crystal	symmetry	case	theory	distance between the slab's top and bottom atomic planes, not counting H [Å]	minimum pair distance r_min (H atoms omitted) [Å]
C	Fd-3m	(111) surface, 4.1 Å film, hydrogen-capped	r²SCAN	2.527	1.533
SiGe	Pmna, #53	(100) slab, H-terminated 4.0 Å slab	PBE	1.959	2.356
BC8 germanium	-	(110) slab, H-terminated 4.9 Å slab	LDA	4.640	2.391
Sn2GeSi	R3m	(11-20) surface, 4.2 Å film, hydrogen-capped	LDA	2.279	2.377
SnGe₄Si	Imm2, #44	(100) slab, H-terminated 6.1 Å slab	PBEsol	4.151	2.390
SnGe	P63mc	(10-10) surface, 7.4 Å film, hydrogen-capped	LDA	4.850	2.602
Ge₃Si	P3m1, #156	(112̄0) slab, H-terminated 7.9 Å slab	PBEsol	5.944	2.392
Si	Ia-3	(110) surface, 9.4 Å film, hydrogen-capped	PBE	9.143	2.317
wurtzite silicon carbide	-	(112̄0) slab, H-terminated 9.2 Å slab	PBEsol	7.662	1.871
SiSn	Imm2	(010) surface, 8.4 Å film, hydrogen-capped	LDA	6.296	2.409
Si₂GeSn	R3m, #160	(112̄0) slab, H-terminated 4.1 Å slab	PBEsol	2.117	2.390
SnSiGe2	R3m	(11-20) surface, 4.1 Å film, hydrogen-capped	PBEsol	2.143	2.390
Si₃CGe₂	I4̄m2, #119	(100) slab, H-terminated 5.5 Å slab	PBEsol	3.934	1.988
wurtzite SnC	P63mc	(11-20) surface, 5.3 Å film, hydrogen-capped	PBEsol	3.539	2.158
Ge₂Si	C2/m, #12	(100) slab, H-terminated 5.9 Å slab	r²SCAN	3.920	2.385
Si₃Ge₂Sn	Imm2, #44	(010) slab, H-terminated 4.0 Å slab	PBEsol	2.131	2.373
Sn₂SiGe₃	P3m1, #156	(112̄0) slab, H-terminated 8.4 Å slab	PBEsol	6.436	2.391
SnGe2	P3m1	(11-20) surface, 6.4 Å film, hydrogen-capped	PBE	4.359	2.476
Si₃GeSn₂	Imm2, #44	(100) slab, H-terminated 6.1 Å slab	r²SCAN	4.304	2.345
SnGeSi	C2/m	(100) surface, 18.7 Å film, hydrogen-capped	PBEsol	16.37	2.391
GeSi₂	P3m1, #156	(112̄0) slab, H-terminated 3.9 Å slab	PBE	1.957	2.354
SnSi2Ge3	P3m1	(11-20) surface, 4.1 Å film, hydrogen-capped	PBEsol	2.145	2.389
SnSi₂	P3m1, #156	(112̄0) slab, H-terminated 4.1 Å slab	PBE	2.240	2.355
Ge₃Sn	P2₁/m, #11	(010) slab, H-terminated 4.1 Å slab	PBEsol	2.221	2.429